At the PBEsol ΔSCF on r²SCAN+rVV10 geometries level, a C atom (in C5H8O2; bonded to 2 C and O) of reacted acetylacetone (enol) (turned into C6H11O2 (with CH3 from the slab, on Si)) on amorphous SiO₂ slab with 2.1 –OSiMe3/nm² and 2.1 OH/nm² on its surface (0.69 nm⁻² coverage) (remark: not checked against measurements; one small patch, and a learned potential made the glass; the surface is metastable, as it has a lower form; other products may be lower) shows a C 1s core-level binding energy shift ΔE_B referenced to C bonded to O and 2 C in the free Hacac molecule (1.31, 1.38 and 1.49 Å from its heavy neighbors) of -1.83 eV.
According to HSE06 ΔSCF on r²SCAN+rVV10 geometries, a C atom (in C9H17HfN2O3; bonded to H, 2 C and Hf; one of 5 alike) of the adsorbed product of the step O-Hf(C5H5)(NMe2)2* + O3 → O-Hf(C5H5)(NMe2)(NMeCH2-OOOH)* (earlier: HfCp(NMe2)3 binds at O-H and loses NMe2 as HNMe2) on OH-terminated m-HfO₂(1̄11) (terminal OH: 2.3 nm⁻², bridging OH: 2.3 nm⁻²) (0.76 nm⁻² coverage) (remark: not checked against measurements; the product may have lower forms) has a C 1s chemical shift ΔE_b against C with H, 2 C and Hf neighbours in HfCp(NMe2)3 vapour of -0.25 eV.